r²SCAN run on monoclinic Rb6Cd8O11 [P21/c, #14], temperature: 200 finished: Γ_4ph/Γ_total of heat-carrying phonons at 200 K (r2SCAN, BTE) = 11 %, phonon mean free path at 50% cumulative lattice thermal conductivity at 200 K (BTE, r2SCAN) = 11.8 nm